With r2SCAN+rVV10 on rescaled rev-vdW-DF2 geometries, we obtain for Al-terminated NiAl(100) with one Al atom in the surface plane replaced by B (remark: the same calculation in rev-vdW-DF2 missed its lab check on pure metals) a ΔE_seg (this site minus the equivalent site at 5.7 Å depth) of -1.27 eV.